First-principles data

Within r2SCAN, Mn_Zn (4-fold site) in ordered inverse spinel TiZn2O4 (1-in-8 replacement) is found to have a total spin magnetic moment of the cell of 5 Bohr magnetons and a maximum site-projected spin moment of 4.140 Bohr magnetons.

Within PBEsol, a cubic PdFr2H6(110) slab (Fm-3m) (12.8 Å thick) is found to have an electron affinity of 1.71 eV.

Within optB88-vdW, V_Cu[0] in tetragonal CuTlF3 (I4/mcm) (cell size N_atoms = 30) (remark: doubtful: the average over energy may be far from the value at the Fermi level itself, and can even change the other way) is found to have a density of states within about 0.4 eV of the Fermi energy of 0.314 states/eV per atom.

Within r2SCAN, a (100) slab of RhFe5 (approximately 13 Å thick, with Cu on the outermost Fe sites) is found to have a work function of 4.36 eV.

Within PET-OMAD-S (machine-learned potential), the (110) surface of MgSc2Zn (P4/mmm) (7.0 Å film) is found to have a surface energy per unit area of 1.16 J/m2.

Within PBEsol, a rhombohedral Ni3Pd(11-20) slab (R-3m) (3.9 Å thick) is found to have a density of states within about 0.2 eV of the Fermi energy of 1.772 states/eV per atom, a spin polarization around the Fermi energy of -76.81 % and a maximum site-projected spin moment of 0.864 Bohr magnetons.

Cd_Ag (next to 7 Ag, 2 Au and 2 Ga) in trigonal GaAg7Au3 (P3) (1-in-21 replacement) was studied in OFR2 (remark: doubtful: it includes the strain energy of another functional's geometry), where its ΔE_sub equals -0.10 eV.

Within HISS, CaGa2SnO6 (R-3) is found to have a V/N of 12.7 Å^3/atom.

a rhombohedral Al2Cu4AgNi(11-20) slab (R3m) (8.3 Å thick) was studied in r2SCAN (remark: doubtful), where its density of states within about 0.2 eV of the Fermi energy equals 0.382 states/eV per atom.

Within HSE06, orthorhombic Ni2Y3Si2 (Immm) is found to have a density of states within about 0.2 eV of the Fermi energy of 0.460 states/eV per atom.

Within evGW0@r²SCAN, Pt_Ir in arsenopyrite-type IrN2 (1-in-12 replacement) (remark: doubtful) is found to have a computed max. energy gap near EF of 0.385 eV and a computed occupied-unoccupied gap of 0.385 eV.

Within LDA, Te_As (4-fold site) in orthorhombic Cu4AgCa2As3 (C222) (1-in-9 replacement) (remark: doubtful: it includes the strain energy of another functional's geometry) is found to have a ΔE_sub of 0.13 eV.

Within PBEsol, an orthorhombic Ga2Ta4N(010) slab (Pbam) (14.7 Å thick) is found to have a work function of 4.39 eV.

a L12 ZnCu3(111) slab (4.2 Å thick) was studied in LDA (remark: doubtful: the k-mesh, or the interpolation on it, may be too coarse), where its density of states within about 0.2 eV of the Fermi energy equals 0.380 states/eV per atom.

Within r2SCAN, La6IrTe2 (P-62m) is found to have a V/N of 30.9 Å^3/atom.

a trigonal Al2ZnNi2(0001) slab (P-3m1) (9.7 Å thick) was studied in HSE06 (remark: doubtful: it includes the strain energy of another functional's geometry), where its surface energy per unit area equals 1.71 J/m2.

Within HSE12, V_Zn[0] in hexagonal Zn3Cu2Sc3 (P-62m) (cell size N_atoms = 24) is found to have a density of states within about 0.4 eV of the Fermi energy of 0.517 states/eV per atom.

Tl substituting for Ga in CaRh2GaSi (P4/nmm) (1 in 6) was studied in r2SCAN, where its ΔE_sub equals 1.47 eV.

An ultrathin sheet of orthorhombic Sn2Se3Te (Pmn21) (2-layer) was studied in HSE12s (remark: doubtful), where its ionisation energy equals 5.62 eV.

An ultrathin sheet of VPO5 was studied in HSE06, where its cell length a equals 6.150 Å and its geometric thickness (center to center of the outermost atoms) equals 2.114 Å.

Within GLLB-SC, monoclinic Y4N2STeSe (Cm) is found to have a hole effective mass (harmonic mean over directions) of 0.507 m_0.

Within r2SCAN, an orthorhombic CrZr2N3(010) slab (Immm) (9.0 Å thick) is found to have a surface energy per unit area of 1.29 J/m2.

Within PBEsol, V_O[0] in matlockite-type CeOCl (relative to the pure elements, supercell of 24 atoms) is found to have a formation energy E_f of 6.35 eV.

A neutral Fe vacancy in TiFeSi (Pnma) (24-atom cell, from the pure elements) was studied in HSE06 (remark: doubtful: it includes the strain energy of another functional's geometry), where its formation energy E_f equals 1.53 eV.